DFT results

crystal  case  method  remark  Pt 4f7/2 BE (vs. EF, one-point calibration to experiment) [eV]  Pt 4f7/2 CLS relative to the substrate component [eV]  initial-state component of the Pt 4f7/2 binding energy shift with respect to the substrate line [eV]  final-state contribution to the Pt 4f7/2 core-level shift relative to the substrate peak [eV]
bare (111)-oriented platinum surface  surface Pt atom (bonded to 9 Pt, and to O of the adsorbate; 0.1 Å above the adsorbate-free surface's top heavy atom) beside the adsorbed product of the step AlMe2(OiPr) → AlMe(OiPr)* + Me*, coverage 0.94 per nm²  r2SCAN ΔSCF on r2SCAN+rVV10 geometries  its lab check passed, but had no case like this; the program warned about the relaxation's electronic state; the product may have lower forms  71.10  0.04  0.04  0.00